Simulation summary

Q: What does r2SCAN with HSE06 band edges give for a W-on-Ta substitution (WTa) in orthorhombic LiTaO3 [Pnma]?
A: The ZPL for capture of a valence-band hole (initial charge state 0) is 3.38 eV, the relaxation energy for hole capture in charge state 0 is 0.93 eV, the mean phonon energy ħω for hole capture at q = 0 is 85 meV, the vertical emission energy for radiative hole capture by the 0 state is 2.45 eV and the full width at half maximum of the emission band at room temperature for hole capture at charge 0 is 0.69 eV.

Task: estimate the r2SCAN with spin–orbit coupling result for tetragonal FeCoAl2 [P4/mmm].
Answer: orbital moment μ_L of Fe for spins parallel to the c axis 0.054 μ_B, orbital moment μ_L of Co for spins parallel to the c axis 0.036 μ_B, Fe orbital moment for magnetization along the a axis 0.051 μ_B and Co orbital moment for magnetization along the a axis 0.036 μ_B

Task: estimate the DD-RSH-CAM result for an Y substitutional (YSi) in Si.
Answer: donor level (+/0) above E_v 0.34 eV, donor level (+/0) below E_c 0.75 eV, acceptor level (0/-) above E_v 0.51 eV and acceptor level (0/-) below E_c 0.58 eV

Task: estimate the r²SCAN result for triclinic YAg7F12 [P-1].
Answer: magnetic moment 0.00 μB/atom

Task: estimate the HSE06 result for a vacancy on the Zn sublattice (VZn) in orthorhombic ordered Cd0.2Zn0.8Te0.8Se0.2 [Imm2] (4d site at (0, 0.4, 0.03)) (remark: further charges may be stable).
Answer: transition level (2+/0) above E_v 0.00 eV, transition level (2+/0) below E_c 2.03 eV, acceptor level (0/-) above E_v 0.33 eV and acceptor level (0/-) below E_c 1.70 eV

Q: What does r2SCAN+rVV10 give for monoclinic BaAg2SiTe2Se2 [C2]?
A: The Ag root mean square displacement (1D RMSD) at 298 K is 0.204 Å, the Ba root mean square displacement (1D RMSD) at 298 K is 0.130 Å, the Si root mean square displacement (1D RMSD) at 298 K is 0.110 Å, the Te root mean square displacement (1D RMSD) at 298 K is 0.125 Å and the Se root mean square displacement (1D RMSD) at 298 K is 0.126 Å.

Task: estimate the r2SCAN+U+rVV10 result for triclinic RbCuAuBr6 [P1].
Answer: V_zz(Au) -2.59 ×10²¹ V/m², EFG asymmetry (Au) 0.74, magnitude of the Au quadrupole coupling constant 34.3 MHz and position of the highest-frequency peak in the gold NQR spectrum 18.6 MHz

Q: What does r2SCAN with HSE06 band edges give for a N-on-S substitution (NS) in cubic MgS [F-43m] (in the growth limit that most favours this defect) (remark: further charges may be stable)?
A: The charge-state +2 formation energy (E_F at the VB maximum) is 1.63 eV.

Q: What does r2SCAN+rVV10 give for the monolayer WSe2/Pb (111) interface?
A: The change in vacuum level upon adsorption of the 2D material is 0.232 eV.

Q: What does r²SCAN give for trigonal Sr2Ca [P-3m1]?
A: The bulk resistivity times mean free path along the axis where the product is largest is 226 ×10⁻¹⁶ Ω m² and the spin polarization of the current is 52 %.

Task: estimate the r2SCAN+rVV10 result for triclinic IrMoSe4 [P1].
Answer: intralayer electron effective mass 2.1 m_e, electron effective mass m_n* (density of states) 5.6 m_e, effective density of states in the conduction band at room temperature 3.3e+20 cm^-3, gap to the next-higher conduction band 0.13 eV, m_h 1.8 m_e and in-plane hole mass 1.6 m_e

Task: estimate the r2SCAN with spin–orbit coupling result for tetragonal MgV2Pd9 [P4/mmm].
Answer: orbital moment μ_L of V for spins parallel to the c axis 0.004 μ_B and V orbital moment for magnetization along the a axis 0.011 μ_B

Task: estimate the r2SCAN+rVV10 shifted to the HSE06 gap result for monoclinic Rb2PbSn2Se4 [C2/m].
Answer: direct-transition absorption coefficient α(589 nm) 19 per μm and ideal solar cell efficiency η (thickness L = 0.5 μm, direct absorption) 29.0 %

Q: What does r²SCAN give for monoclinic Mg4Ag5Au [C2/m]?
A: The V_zz(Au) is -9.48 ×10²¹ V/m², the EFG asymmetry (Au) is 0.19, the magnitude of the Au quadrupole coupling constant is 125 MHz and the position of the highest-frequency peak in the gold NQR spectrum is 63.1 MHz.

Q: What does r²SCAN give for rhombohedral NaZr2(PO4)3 [R-3c] (calculated at 300 K)?
A: The κ_L along a in a single 100 nm grain is 1.9 W/m-K and the intragrain lattice thermal conductivity along b for a grain size of 100 nm is 1.9 W/m-K.

Q: What does r2SCAN with HSE06 band edges give for a W-on-As substitution (WAs) in trigonal PbAs2O6 [P-31m] (in the growth limit that most favours this defect)?
A: The charge-state +1 formation energy (E_F at the VB maximum) is -0.78 eV, the charge-state 0 formation energy (E_F at the VB maximum) is 1.56 eV and the charge-state -1 formation energy (E_F at the VB maximum) is 4.94 eV.

Q: What does r2SCAN with spin–orbit coupling give for Mn3Co4Ge [I4/mmm]?
A: The MAE per unit volume is 0.23 MJ/m³, the magnetocrystalline energy is 0.019 meV per magnetic atom, the magnetic anisotropy field H_K is 0.35 T, the magnetic hardness parameter √(K/(μ₀M_s²)) is 0.32 and the upper bound on (BH)_max is 359 kJ/m³.

Task: estimate the r2SCAN with spin–orbit coupling result for rhombohedral Na3CoCr3S8 [R-3m].
Answer: orbital moment μ_L of Cr for spins parallel to the c axis -0.019 μ_B and Cr orbital moment for magnetization along the a axis -0.018 μ_B

Task: estimate the r²SCAN result for a neutral vacancy on the Au sublattice (VAu) in L10 CuAu [P4/mmm] (Au-rich) (remark: ends as Cu on Au's site, 4.9 Å from a vacancy of Cu).
Answer: net magnetic moment change Δμ 0.0 μ_B

Q: What does HSE06 give for tetragonal K2BaAcF8 [I-4m2]?
A: The largest magnitude of the magnetisation integrated over one F-centred atomic sphere is 0.12 μ_B.

Q: What does r²SCAN give for rhombohedral V3Fe4Zn [R-3m]?
A: The spin-wave stiffness constant D is 842 meV Å² and the micromagnetic exchange stiffness is 16 pJ/m.

Q: What does r²SCAN give for tetragonal MgPtCu2 [I-4m2]?
A: The V_zz(Pt) is 8.57 ×10²¹ V/m² and the EFG asymmetry (Pt) is 0.00.

Q: What does r2SCAN with HSE06 band edges give for a Ca-on-Zr antisite (CaZr) in orthorhombic CaZrO3 (in the growth limit that most favours this defect) (remark: further charges may be stable)?
A: The defect formation energy E^f for a mid-gap Fermi level is 0.34 eV.

Task: estimate the r2SCAN with spin–orbit coupling result for orthorhombic FrAcMnSe3 [Cmcm].
Answer: orbital moment per Mn atom for M ∥ [0.05 1 0] 0.020 μ_B and m_orb(Mn) for M ∥ [1 0 0] 0.017 μ_B